{"compound": "Pd", "space_group": "Fm3̄m", "system": "(001) surface, 5.8 Å film", "method": "PBEsol", "workfunction [eV]": 5.25, "experiment": "Pd (fcc, Fm-3m): work function = 5.12 eV"}